Simulation summary

formula; symmetry; system; method; remark; result
SbSe2Y3; No. 71; using the Y3SbTe2 cell parameters; MACE-MPA-0 (machine-learned potential); -; min. optical phonon freq. at Γ (imag. as negative) 40.66 cm^-1
TaCo2Al; Fm-3m; -2.25% biaxial strain in the (001) plane, other dimensions held; DFT-r2SCAN; -; min. optical phonon freq. at Γ (imag. as negative) 219.0 cm^-1
Mg5Te6Zn; No. 162; [0001] axis strained uniaxially by +1%; DFT-PBEsol; -; min. optical phonon freq. at Γ (imag. as negative) 54.42 cm^-1
Cd2S3TeZn2; No. 160; -; PET-OMAD-S+D3(BJ) (machine-learned potential); -; "min. optical phonon freq. at Γ (imag. as negative) 25.80 cm^-1; κl,avg (300 K) 1.774 W m-1 K-1; κL perpendicular to c at 300 K 2.281 W m-1 K-1; lattice thermal conductivity in the c direction at 300 K 0.761 W m-1 K-1; average lattice thermal conductivity of the isotopically pure crystal at 300 K 1.805 W m-1 K-1"
ordered AlAs0.8Sb0.2; No. 119; -; PET-OMat-S+D3(BJ) (machine-learned potential); -; "min. optical phonon freq. at Γ (imag. as negative) 56.77 cm^-1; κl,avg (300 K) 32.23 W m-1 K-1; κL perpendicular to c at 300 K 38.44 W m-1 K-1; average lattice thermal conductivity of the isotopically pure crystal at 300 K 32.44 W m-1 K-1"
Sr4CoAu; P4/mmm; -; DFT-r2SCAN; -; min. optical phonon freq. at Γ (imag. as negative) 24.99 cm^-1
C2Sr; No. 136; -; BEEF-vdW; -; min. optical phonon freq. at Γ (imag. as negative) -63.42 cm^-1
Al4GaInP2Sb4; No. 8; -; DFT-r2SCAN; -; min. optical phonon freq. at Γ (imag. as negative) 55.31 cm^-1
Mo2GaC; R-3m; on the lattice of Cr2GaC; DFT-PBEsol; doubtful: it relaxed to a cell whose proportions differ from the given one's by over 8%; min. optical phonon freq. at Γ (imag. as negative) 156.8 cm^-1
BiSbSc2; No. 194; +1.5% (0001) biaxial strain, out-of-plane dimension fixed; SevenNet-l3i5 (machine-learned potential); -; min. optical phonon freq. at Γ (imag. as negative) 44.93 cm^-1
RaAlInTe4; I222; +1.2% uniaxial strain along [100]; DFT-HSE06; -; min. optical phonon freq. at Γ (imag. as negative) 25.44 cm^-1
CuGeZr; No. 139; -; PET-OMat-S (machine-learned potential); -; min. optical phonon freq. at Γ (imag. as negative) 100.0 cm^-1
infinite-layer CaCuO2; -; [110] axis strained uniaxially by -0.75%; DFT (LDA); -; min. optical phonon freq. at Γ (imag. as negative) 149.3 cm^-1
Ga4N3Sb; P3m1; on the lattice of Ga4N3As; PET-MAD-S 1.6 (machine-learned potential); -; min. optical phonon freq. at Γ (imag. as negative) 33.41 cm^-1
CuPdSc2; No. 225; using the Sc2PtPd cell parameters; DFT-PBEsol; -; "min. optical phonon freq. at Γ (imag. as negative) 72.78 cm^-1; electron-phonon coupling constant λ 0.436; mean free path le of conduction electrons at 300 K 4.867 nm"
La2Ni2SiAs; P-6m2; -; DFT-HSE06; -; min. optical phonon freq. at Γ (imag. as negative) 78.56 cm^-1
Ba2Se6SnTi; No. 225; -; DFT-HSE06; -; min. optical phonon freq. at Γ (imag. as negative) -101.0 cm^-1
TiAl3-type Ni3Ta; -; (001) biaxial strain, ε = -2.4%; BEEF-vdW; -; min. optical phonon freq. at Γ (imag. as negative) 150.9 cm^-1
MgPtSbZn; No. 216; -; DFT-PBEsol; -; min. optical phonon freq. at Γ (imag. as negative) 50.92 cm^-1
L12 Pt3Ni; Pm-3m; +2.25% shear strain between [110] and [001]; MACE-MPA-0 (machine-learned potential); -; min. optical phonon freq. at Γ (imag. as negative) 107.0 cm^-1
O6Pb3Sn; No. 148; under 3 GPa pressure; DFT-HSE06; -; min. optical phonon freq. at Γ (imag. as negative) 57.48 cm^-1
Co2P2Zr; No. 164; -; DFT-r2SCAN; -; min. optical phonon freq. at Γ (imag. as negative) 171.8 cm^-1
ZrIn2Ga; I4/mmm; at 1.5 GPa; DFT (LDA); -; min. optical phonon freq. at Γ (imag. as negative) 90.28 cm^-1
Ag2Au; I4/mmm; +3% biaxial strain in the (001) plane, other dimensions held; DFT-PBEsol; -; min. optical phonon freq. at Γ (imag. as negative) 76.98 cm^-1
InMgNi2; No. 194; -; DFT-PBEsol; -; "min. optical phonon freq. at Γ (imag. as negative) 88.44 cm^-1; e-ph resistivity at 300 K (I ∥ ab) 11.52 micro-ohm cm; phonon-limited resistivity along the c axis at 300 K 10.03 micro-ohm cm; electron-phonon coupling constant λ 0.334; mean free path le of conduction electrons at 300 K 9.403 nm"
zinc-blende HgS; -; applied [110]–[001] shear of +3.6%; DFT-r2SCAN; -; min. optical phonon freq. at Γ (imag. as negative) 154.3 cm^-1
Co2NbRu; No. 123; using the VRuCo2 cell parameters; DFT-PBEsol; -; min. optical phonon freq. at Γ (imag. as negative) 186.8 cm^-1
BeCdSeTe; No. 25; -; DFT-PBEsol; -; "min. optical phonon freq. at Γ (imag. as negative) 64.20 cm^-1; κl,avg (300 K) 9.047 W m-1 K-1; average lattice thermal conductivity of the isotopically pure crystal at 300 K 9.368 W m-1 K-1"
AlGeMo; No. 153; -; MACE-MPA-0 (machine-learned potential); -; min. optical phonon freq. at Γ (imag. as negative) 113.5 cm^-1
Ga2GeRh2; No. 164; -; SevenNet-0 (machine-learned potential); -; min. optical phonon freq. at Γ (imag. as negative) 94.66 cm^-1
ordered Si0.5Ge0.5; No. 38; -; PET-MAD-S 1.6 (machine-learned potential); -; min. optical phonon freq. at Γ (imag. as negative) 76.25 cm^-1
ordered BaSe0.25Te0.75; No. 65; (001) biaxial strain, ε = -1.6%; DFT-PBEsol; -; "min. optical phonon freq. at Γ (imag. as negative) 39.39 cm^-1; mean electronic dielectric constant ε∞ 6.206; zero-frequency electronic refractive index (directional average) 2.491"